formula & space group & system & experimental value & functional & result \\
\hline
Ag4CuBr5 & R3m & - & - & DFT (LDA) & hole eff. mass (directional harmonic avg.) 0.665 m_e \\
chalcopyrite CuAlS2 & - & shear strain of +2.25% between the [100] and [001] directions & unstrained CuAlS2 (I-42d): electron mass 0.12 m_e (single crystal, exciton reflectivity analysis) & PBEsol+D3(BJ) & electron effective mass m* 0.42 m_e \\
tetragonal SrRu2Pb2 & I4/mmm, #139 & cell parameters taken from SrRu2Ge2 & - & PBEsol+DMFT & calculated band-gap energy 0.00 eV \\
trigonal TaSn2S3Se3 & P3m1, #156 & cell parameters taken from TaPt2S3Se3 & - & rev-vdW-DF2 & electronic density of states near the Fermi level (within about 0.2 eV) 0.236 states/eV per atom \\
Lu6Se5 & C2/m & +1.6% biaxial strain in the (001) plane, other dimensions held & - & DFT-HSE06 & calculated band-gap energy 0.00 eV \\
MnCo2Fe8 & C2/m & - & - & MEAM (force field) & bulk modulus B 181 GPa \\
hexagonal MnI3 & P63/mcm, #193 & ↑↑↓↓ spin order & - & r²SCAN+rVV10 & net spin moment 0.00 μB per atom \\
monoclinic Nb2Co7 & C2/m, #12 & ε_biax = -1.6% in the (100) plane & - & MACE-MPA-0 (machine-learned potential) & elastic strain energy 5.897 meV/atom; mean in-plane stress σ_∥ (positive = tensile) -4.909 GPa \\